tantalum ruthenium silicide (TaRuSi) (P-6m2)
functional: r²SCAN
density of states within about 0.4 eV of the Fermi level: 0.511 states/eV per atom